DFT results

We ran r2SCAN+rVV10 on ordered Cs0.5Li0.5LuSe2 in R-3m, rhombohedral and found that its net magnetization is 0.00 Bohr magnetons per atom.